the reaction Si(CH3)(N(C(CH3)(NCH3))(CH3))* → SiN(C(CH3)(NCH3))(CH3)* + CH3* on Ni(111) / rev-vdW-DF2 (remark: this method missed its lab check) / activation barrier from the adsorbed reactant 1.12 eV
reaction AlH2(Me-amd)* → AlH(Me-amd)* + H* on Al-terminated Ni2Al3(10-11), Me-amd: N,N'-dimethylacetamidinate / RPBE//rev-vdW-DF2 / activation barrier from the adsorbed reactant 0.50 eV / energy of the transition state relative to the gas-phase reactant -0.74 eV
the reaction SiCl2* → SiCl* + Cl* on Si-terminated Mo3Si(110) precovered with 14.8 N per nm², 1.35 nm² cell / RPBE//rev-vdW-DF2 (remark: the surface itself rearranges; the layer has a lower arrangement that the search missed; may include a further rebuilding of the surface) / activation barrier from the adsorbed reactant 0.71 eV
elementary step SiH3CH3* → CH3* + SiH3* over the Co/Si termination of CoSi(100) after deposition of 20.5 Co atoms per nm², 1.17 nm² cell / rev-vdW-DF2 (remark: this method missed its lab check on clean surfaces' barriers; a pose with a barely broken bond is lower; an adsorbed state may be short-lived; it may split as it lands; the path may rise further; only an estimate, as no saddle converged; further bonds break past the saddle) / activation barrier from the adsorbed reactant 0.25 eV
CH2C(ads) → CHC(ads) + H(ads) on Al-terminated NiAl(100) / r²SCAN+rVV10//rev-vdW-DF2 (remark: the same calculation in rev-vdW-DF2 missed its lab check) / activation barrier from the adsorbed reactant 0.95 eV
the reaction CHCO* → CH* + CO* on Rh(100) / r²SCAN+rVV10//rev-vdW-DF2 (remark: the same calculation in rev-vdW-DF2 missed its lab check) / activation barrier from the adsorbed reactant 0.27 eV
CH3CHCHN(CH3)CH3_ad → N(CH3)2_ad + CH3CHCH_ad on NiSi(010) (Ni/Si-term., b < a < c) / r²SCAN+rVV10//rev-vdW-DF2 (remark: the same calculation in rev-vdW-DF2 missed its lab check) / activation barrier from the adsorbed reactant 0.78 eV / energy of the transition state relative to the gas-phase reactant -1.60 eV
surface reaction CH3CH(CH3)OH(ads) → CH3C(CH3)OH(ads) + H(ads) on Mo(110) precovered with 2.3 ethylcyclopentadienyl groups per nm², 1.75 nm² cell / optB88-vdW//rev-vdW-DF2 (remark: the same calculation in rev-vdW-DF2 missed its lab check on clean surfaces' barriers) / activation barrier from the adsorbed reactant 1.33 eV / energy of the transition state relative to the gas-phase reactant 0.56 eV
elementary step Mo(PF3)5* → Mo(PF3)4* + PF3* over Mo/Si-terminated MoSi2(110) (tetragonal phase) / r²SCAN+rVV10//rev-vdW-DF2 (remark: the same calculation in rev-vdW-DF2 missed its lab check; only an estimate, as no saddle converged) / activation barrier from the adsorbed reactant 0.22 eV
the reaction Hf(NH3)I3* → HfI3* + NH3* on Hf/N-terminated HfN(100) / optB88-vdW//rev-vdW-DF2 (remark: the same calculation in rev-vdW-DF2 missed its lab check) / activation barrier from the adsorbed reactant 0.62 eV
the reaction H2* → 2 H* on Al/Ir-terminated IrAl(110) precovered with 8.8 Cl per nm², 1.02 nm² cell / optB88-vdW//rev-vdW-DF2 (remark: the same calculation in rev-vdW-DF2 missed its lab check on clean surfaces' barriers; the barrier may be too low, as DFT didn't follow the whole path) / activation barrier from the adsorbed reactant 1.78 eV / energy of the transition state relative to the gas-phase reactant 1.71 eV
reaction ZrCpCl* → ZrCl* + (Cp)* on Al-terminated D023-ZrAl3(110) / optB88-vdW//rev-vdW-DF2 (remark: the same calculation in rev-vdW-DF2 missed its lab check; a much lower path may exist; DFT didn't follow the whole path) / activation barrier from the adsorbed reactant 1.68 eV
the reaction CH3OH* → CH3O* + H* on Ru(0001) precovered with 11.8 F per nm², 1.02 nm² cell / optB88-vdW//rev-vdW-DF2 (remark: the same calculation in rev-vdW-DF2 missed its lab check on clean surfaces' barriers; the barrier may be too high, as the path starts above the reactants' lowest state) / activation barrier from the adsorbed reactant 2.09 eV / reverse activation barrier from the separately adsorbed products 1.12 eV / energy of the transition state relative to the gas-phase reactant 0.61 eV / energy of the transition state less that on the clean surface, both relative to the gas 0.61 eV
step AlH(CH3)2Cl* → AlH(CH3)Cl* + CH3* on the θ phase of CuAl2, (101) facet, Al/Cu-terminated / optB88-vdW//rev-vdW-DF2 (remark: the same calculation in rev-vdW-DF2 missed its lab check; a bond is so stretched that an adsorbate may be little more than its pieces; the barrier may be far too high, as the path may not begin at the reactant's lowest pose) / activation barrier from the adsorbed reactant 0.75 eV
the reaction Si3H8* → SiH3SiH2* + SiH3* on Si-terminated CoSi2(111) precovered with 0.7 iPr-dad per nm², 1.49 nm² cell, iPr-dad: 1,4-diisopropyl-1,4-diazabutadiene / rev-vdW-DF2 (remark: this method missed its lab check on clean surfaces' barriers) / activation barrier from the adsorbed reactant 0.82 eV / reverse activation barrier from the separately adsorbed products 2.35 eV / energy of the transition state relative to the gas-phase reactant 0.14 eV
cyclo[CH(O)CHCH2CH2CHCH]_ads → cyclo[CH(O)CHCHCH2CHCH]_ads + H_ads at the iridium (100) surface / r²SCAN+rVV10//rev-vdW-DF2 (remark: the same calculation in rev-vdW-DF2 missed its lab check) / activation barrier from the adsorbed reactant 0.35 eV